DFT results

(100) Na2CdSnS4 surface (I-4, No. 82), d_slab = 9.7 Å
functional: sX-LDA
conduction band minimum below the vacuum level: 3.78 eV